Simulation summary

Mg4YCu2 (R-3m) by GGA-PBEsol => minimum optical phonon frequency ω$_{min}$ at the Γ point (imaginary modes negative) 44.48 1/cm
La6PSb5 (C2/m) by GGA-PBEsol => minimum optical phonon frequency ω$_{min}$ at the Γ point (imaginary modes negative) 66.08 1/cm
Pb4SnS2Se3 (Cm) by GGA-PBEsol (remark: doubtful: it relaxed to a cell whose proportions differ from the given one's by over 8%) => minimum optical phonon frequency ω$_{min}$ at the Γ point (imaginary modes negative) 32.09 1/cm
L12 Pd$_3$V by MEAM (force field) => minimum optical phonon frequency ω$_{min}$ at the Γ point (imaginary modes negative) 143.4 1/cm